According to r2SCAN+rVV10//rev-vdW-DF2, the reaction C2H2* → CHC* + H* on Ru/Si-terminated CsCl-type RuSi(110) (remark: the same calculation in rev-vdW-DF2 missed its lab check) has a transition-state energy relative to the adsorbed reactant of 1.31 eV and an E<sub>TS</sub> − E(gas-phase reactant) of -0.78 eV. At the rev-vdW-DF2 level, MoCl<sub>5</sub>(ads) → MoCl<sub>4</sub>(ads) + Cl(ads) on MoSi<sub>2</sub>(112) (tetragonal, Si termination, H precoverage 7.3 nm⁻²) (lateral cell area: 1.24 nm²) (remark: this method missed its lab check on clean surfaces' barriers; the layer rearranges into a higher form than its reference, and a lower one may exist; it may split as it lands; the surface itself rearranges) shows a transition-state energy relative to the adsorbed reactant of 0.48 eV. According to r2SCAN+rVV10//rev-vdW-DF2, the reaction tmm* → CH2C(CH)CH2* + H* on Ru(10-11) (tmm: trimethylenemethane) (remark: the same calculation in rev-vdW-DF2 missed its lab check) has a transition-state energy relative to the adsorbed reactant of 0.49 eV. At the rev-vdW-DF2 level, the decomposition of surface-bound Mo(CH<sub>2</sub>CHCH<sub>2</sub>)<sub>2</sub> to surface-bound Mo(CH<sub>2</sub>CHCH<sub>2</sub>)(CH<sub>2</sub>CHCH) and hydrogen adatom on Mo(110) (remark: this method missed its lab check) shows a transition-state energy relative to the adsorbed reactant of 0.62 eV. At the r2SCAN+rVV10//rev-vdW-DF2 level, the process Mo(NH<sub>3</sub>)F<sub>4</sub>(a) → Mo(NH<sub>2</sub>)(HF)F<sub>3</sub>(a) on a β-Mo<sub>2</sub>N(001) slab terminated by Mo/N (remark: the same calculation in rev-vdW-DF2 missed its lab check; may include the slab's own magnetism) shows a transition-state energy relative to the adsorbed reactant of 1.18 eV. At the optB88-vdW//rev-vdW-DF2 level, the TiI_ads → Ti_ads + I_ads step on Si-terminated TiSi<sub>2</sub>(111) with the C54 structure (remark: the same calculation in rev-vdW-DF2 missed its lab check; the top lies below the separated reactants or products) shows a transition-state energy relative to the adsorbed reactant of 0.87 eV. According to optB88-vdW//rev-vdW-DF2, the surface reaction CO(a) → C(a) + O(a) on the Rh(111) facet (remark: the same calculation in rev-vdW-DF2 missed its lab check) has a transition-state energy relative to the adsorbed reactant of 2.84 eV and an E<sub>TS</sub> − E(gas-phase reactant) of 0.83 eV. At the optB88-vdW//rev-vdW-DF2 level, the reaction Ta((CH3)3CN)(NH2)* → Ta((CH3)3CN)(NH)* + H* on N-terminated ε-TaN(10-11) (remark: the same calculation in rev-vdW-DF2 missed its lab check; the barrier may be too low, as DFT didn't follow the whole path) shows a transition-state energy relative to the adsorbed reactant of 1.21 eV.